Calculations on Bi₂OTe₂ (space group P4/nmm, no. 129) (at 2 GPa) with HSE06+D3(BJ) yield a calculated E_g of 0.9 eV. Calculations on VSn2PtSe8 (space group P3m1) with rVV10 yield a formation enthalpy of -0.4 eV/atom. Calculations on Mn2Co3Sn (space group P-3m1) (on the lattice of Mn2Co3Ge) with rMS-RPBEl yield a calculated E_g of 0.0 eV. With PET-OMat-S (machine-learned potential), we obtain for Hf₃Al (space group Pm3̄n, no. 223) a formation enthalpy of -0.2 eV/atom. Calculations on ScMn3Au12 (space group P4/mmm) (on the lattice of ScMn3Pd12) with GGA-PBEsol yield a mean density of states in a window of roughly ±0.4 eV centred on E_F of 0.739 states/eV per atom, a spin polarisation near the Fermi level of -51.18 % and a highest spin moment of any atom of 3.844 μB. With GGA-PBEsol, we obtain for Zr₂VAl₃ (space group R3̄m, no. 166) (spins alternating (10-11) planes) a volume per atom of 17 Å3/atom. Calculations on Pb₄SSe₂Te (space group R3m, no. 160) (R3m order with 20% unlike pairs) with GFN1-xTB (tight binding) yield a volume per atom of 26 Å3/atom. With r2SCAN+rVV10, we obtain for Cr₄Ge₂CN (space group P3̄m1, no. 164) (no spin) (remark: doubtful: it includes the strain energy of another functional's geometry) an energy relative to the FM-initialized state of 280.4 meV per Cr atom. Calculations on C₁₃H₆F₄O₄Se (space group P2₁2₁2₁, no. 19) with LDA yield a formation enthalpy of -0.5 eV/atom. With GGA-PBEsol, we obtain for Ti₈V (space group I4/mmm, no. 139) a mean density of states in a window of roughly ±0.2 eV centred on E_F of 2.052 states/eV per atom. With r²SCAN, we obtain for Nb₄Ru₃PtSi₈ (space group I4̄2m, no. 121) a volume per atom of 15 Å3/atom. Calculations on Rh₆CoNiAl₈ (space group I4/mmm, no. 139) (+1.5% biaxial strain in the (001) plane) with PET-MAD-S 1.6 (machine-learned potential) yield a strain energy E_s of 5.862 meV/atom and an average in-plane stress (tensile positive) of 4.785 GPa.